Calculated properties

Task: estimate the transition-state theory on r2SCAN+rVV10 result for tris(methylcyclopentadienyl)yttrium adsorbed on a full inhibitor layer of (dimethylamino)trimethylsilane (bound by SiMe3(NMe2) → SiC5H14N* + ½ H2; 2.0 per nm²) on pristine W(110) (1.48 nm² cell, gas at 10 Pa) (remark: not checked against measurements; with estimated vibrations).
Answer: log10 θ_eq of the intact molecule at 250 °C, neglecting reactions -6.6

Task: estimate the transition-state theory on r2SCAN+rVV10 result for bis(ethylcyclopentadienyl)ruthenium adsorbed on a full inhibitor layer of octylphosphonic acid (bound by OctPO3H2 → PC8H18O3* + ½ H2; 5.0 per nm²), less one molecule per cell, on clean TiN (100) facet (1.78 nm² cell, gas at 10 Pa) (remark: not checked against measurements; its electronic state is in doubt; with estimated vibrations).
Answer: log10 θ_eq of the intact molecule at 250 °C, neglecting reactions -9.5

Task: estimate the transition-state theory on optB88-vdW//r2SCAN+rVV10 result for MoF6 adsorbed on a full inhibitor layer of ethanol (bound by EtOH → C2H5O* + ½ H2; 5.9 per nm²) on pristine Mo(110) (1.54 nm² cell) (remark: not checked against measurements; the adsorbed precursor is ionized, so this holds only at about one per cell; with estimated vibrations).
Answer: activation energy of non-dissociative desorption at 400 °C (Arrhenius) 2.10 eV, log10[k_des,mol (s⁻¹)] at 250 °C -4.9, log10[k_des,mol (s⁻¹)] at 400 °C -0.4 and log10[k_des,mol (s⁻¹)] at 550 °C 2.4

Task: estimate the transition-state theory on HSE06-D3(BJ)//r2SCAN+rVV10 result for GaCl3 adsorbed on a full inhibitor layer of (dimethylamino)trimethylsilane (bound by SiMe3(NMe2) + H* → SiC3H9* + C2H7N; 2.8 per nm²), less one molecule per cell, on a-SiO2 with a surface OH coverage of 4.1 per nm² (1.45 nm² cell, gas at 10 Pa) (remark: not checked against measurements; one patch of a glass that a learned potential made; the slab has a lower form; with estimated vibrations).
Answer: log10 θ_eq of the intact molecule at 250 °C, neglecting reactions -2.7

Q: What does transition-state theory on r2SCAN+rVV10 give for the reaction MoCl5 → MoCl4* + Cl* at a full inhibitor layer of aniline (bound by aniline + OH* → C6H6N* + H2O; 4.6 per nm²) on (-111) facet of monoclinic HfO2 bearing 2.3 terminal and 2.3 bridging hydroxyl (OH) groups per square nanometer (1.31 nm² cell, gas at 10 Pa) (remark: not checked against measurements; from a constrained structure, not a true saddle; the final products' energy is unknown; with estimated vibrations)?
A: The log10 of net reaction events per site per second at 250 °C, disregarding competing reactions is -53.1, the log10 of net reaction events per site per second at 400 °C, disregarding competing reactions is -41.4 and the log10 of net reaction events per site per second at 550 °C, disregarding competing reactions is -34.0.

Q: What does transition-state theory on rev-vdW-DF2//r2SCAN+rVV10 give for the reaction Ru(EtCp)2 → C14H17Ru* + H* (by C-H scission; Ru(EtCp)2 = bis(ethylcyclopentadienyl)ruthenium) at a full inhibitor layer of butylsilane (bound by SiH3(nBu) → SiC4H11* + ½ H2; 6.1 per nm²), less one molecule per cell, on pristine Cu(111) (1.48 nm² cell, gas at 10 Pa) (remark: not checked against measurements; a product has no bond to the surface, and might desorb; an unconfirmed saddle; assumes that the H is carried off; with estimated vibrations)?
A: The log10 of net reaction events per site per second at 150 °C, disregarding competing reactions is -26.2, the log10 of net reaction events per site per second at 250 °C, disregarding competing reactions is -21.3 and the log10 of net reaction events per site per second at 350 °C, disregarding competing reactions is -17.9.

Task: estimate the HSE06-D3(BJ)//r2SCAN+rVV10 result for the reaction MoCl5 → MoCl4* + Cl* at a full inhibitor layer of butylphosphonic acid (bound by BuPO3H2 → PC4H10O3* + H*; 2.8 per nm²), less one molecule per cell, on w-CoO(0001) with a bridging OH density of 5.7 × 10¹⁴ cm⁻² (Co native oxide model) (1.40 nm² cell) (remark: not checked against measurements; from a constrained structure, not a true saddle; its electronic state is in doubt).
Answer: apparent activation energy relative to the separated reactants -1.85 eV, activation barrier from the adsorbed state -0.03 eV and E_TS(inhibited) − E_TS(uninhibited), each at its best site 2.37 eV

Q: What does r2SCAN+rVV10 give for bis(cyclopentadienyl)dimethylhafnium adsorbed on a full inhibitor layer of trimethoxy(propyl)silane (bound by Si(nPr)(OMe)3 → SiC6H15O3* + ½ H2; 1.9 per nm²) on pristine Ru(0001) (1.57 nm² cell)?
A: The interatomic distance of the closest molecule–inhibitor hydrogen–hydrogen pair is 2.18 Å, the z(Hf, precursor) − z(top heavy atom, undisturbed layer) is 2.1 Å and the net molecular charge in the adsorbed state (Bader partitioning) is 0.01 e.

Q: What does transition-state theory on r2SCAN+rVV10 give for the reaction Mo(PhEt)(PhEt·H)* + H2 → MoH(PhEt)* + PhEt·H2 on β-Si3N4(0001) with 6.0 OH and 6.0 NH per nm², carrying the product of O-H* + Mo(PhEt)2 → O-Mo(PhEt)(PhEt·H)* (1.50 nm² cell, gas at 10 Pa) (remark: not checked against measurements; a higher saddle may lie on the way; a lower path may exist; the reference surface relaxed to a lower form; the slab has a lower form; the surface rearranged as it relaxed; with estimated vibrations)?
A: The k_B T² d ln k/dT for the reaction from the adsorbed state at 250 °C is 1.00 eV, the log10 of the prefactor of the reaction from the adsorbed state in s⁻¹ at 250 °C is 11.1, the base-10 logarithm of the unimolecular rate constant from the adsorbed state in s⁻¹ at 250 °C is 1.5, the lg(k_rev/s⁻¹), T = 250 °C is 10.5 and the log10 of the reaction probability at 250 °C is -11.6.

Task: estimate the r2SCAN+rVV10 result for the reaction C5H7O2* + H* → Hacac at a full inhibitor layer of acetylacetone (enol) (bound by Hacac + OH* → C5H7O2* + H2O; 2.5 per nm²) on disordered RuO2 layer on Ru(0001), with 3.8 OH per nm² (a model of ruthenium's native oxide) (1.57 nm² cell) (remark: a structure isn't fully relaxed; its electronic state is in doubt; one patch of a glass that a learned potential made; other bonds change too).
Answer: net Bader charge of the reacting H atom at the TS 0.65 e

Task: estimate the transition-state theory on optB88-vdW//r2SCAN+rVV10 result for MoO2Cl2 adsorbed on a full inhibitor layer of ethanol (bound by EtOH + OH* → C2H5O* + H2O; 3.4 per nm²), less one molecule per cell, on amorphous MoO3 with 4.1 OH per nm² (a model of molybdenum's native oxide) (1.46 nm² cell) (remark: not checked against measurements; one patch of a glass that a learned potential made; with estimated vibrations).
Answer: activation energy of non-dissociative desorption at 400 °C (Arrhenius) 0.94 eV, log10[k_des,mol (s⁻¹)] at 250 °C 9.0, log10[k_des,mol (s⁻¹)] at 400 °C 11.1 and log10[k_des,mol (s⁻¹)] at 550 °C 12.3

Q: What does HSE06-D3(BJ)//r2SCAN+rVV10 give for the reaction [C4H10O3P]* + Ru(tmm)(CO)3 → [C4H10O3P]Ru(tmm)(CO)2* + CO (Ru(tmm)(CO)3 = tricarbonyl(trimethylenemethane)ruthenium) at a full inhibitor layer of butylphosphonic acid (bound by BuPO3H2 + OH* → PC4H10O3* + H2O; 4.7 per nm²), less one molecule per cell, on a-Ta2O5 with a surface OH coverage of 4.7 per nm² (1.27 nm² cell) (remark: not checked against measurements; one patch of a glass that a learned potential made; the reference layer relaxed to a lower form; the slab has a lower form)?
A: The adsorbed-product state energy with respect to the isolated reactants is 1.39 eV.